DFT results

| formula | space group | case | method | remark | result | measured |
|---|---|---|---|---|---|---|
| IrRu4Ni3 | P2/m, No. 10 | - | LDA | - | computed band gap 0.00 eV | - |
| PbHgSe2 | Pmc21, No. 26 | - | LDA | doubtful | conduction-band effective mass 0.49 m0 | - |
| SrPbCu4O6 | C2/m, No. 12 | - | PBEsol+D3 | doubtful: it includes the strain energy of another functional's geometry | formation energy per atom -1.00 eV atom⁻¹ | - |
| Nb3CrC2N2 | P3m1, No. 156 | - | r²SCAN | - | density of states N(E) averaged over approximately EF ± 0.2 eV 0.420 states/eV per atom; spin polarisation near the Fermi level 19.34 %; largest single-site spin moment (m_max) 2.559 Bohr magnetons | - |
| NaZnBiSb | I4/mmm, No. 139 | - | r²SCAN | - | bulk elastic modulus 26 GPa | - |
| SrPtGa2Ge | I4mm, No. 107 | at a pressure of 10 GPa | PBEsol | - | atomic volume 18.3 Å3/atom | - |
| TiW5Al2 | P-4m2, No. 115 | - | PBEsol | - | bulk elastic modulus 241 GPa | - |
| InGaAl4As4P2 | Cm, No. 8 | cell parameters taken from InGaAl4Sb4P2 | HSE06 | - | computed lowest direct bandgap 1.017 eV; median energy of optical transitions 4.412 eV | - |
| ZnNi3 | I4/mmm, No. 139 | - | optB88-vdW | - | computed band gap 0.00 eV | - |
| cubic double perovskite Sr2WCdO6 | Fm-3m, No. 225 | - | PBEsol | doubtful | hole eff. mass (directional harmonic avg.) 0.606 m0 | - |
| FeCo2B | Pnma | +1.2% biaxial strain in the (010) plane | PBEsol+DMFT | - | largest long-lived d-shell local moment in the paramagnetic state 1.981 Bohr magnetons; highest instantaneous on-site magnetic moment of the d electrons 2.441 Bohr magnetons | - |
| Ga2BN3 | Imm2, No. 44 | - | DD-RSH-CAM | - | computed lowest direct bandgap 4.591 eV | - |
| AgCrTe2 | Cm | - | LDA | not the ground state | largest single-site spin moment (m_max) 2.968 Bohr magnetons | - |
| Pt3Cu4 | R3m | +2% biaxial strain in the (0001) plane, other dimensions held | HSE12s | - | computed band gap 0.00 eV | - |
| ordered Ir2Te1.25S1.75 | P1, No. 1 | - | r²SCAN | - | E_onset (α = 10 μm⁻¹) 1.119 eV; reflectance (589 nm) 49.32 %; refractive index n (λ = 589 nm) 4.461; extinction coefficient at 589 nm 2.321; refractive index n (λ = 193 nm) 1.828; extinction coefficient at 193 nm 2.145 | - |
| zinc metasilicate | R32, No. 155 | - | SevenNet-l3i5 (machine-learned potential) | - | formation energy per atom -2.01 eV atom⁻¹ | ZnSiO3 (phase not stated): formation enthalpy -1262 kJ/mol |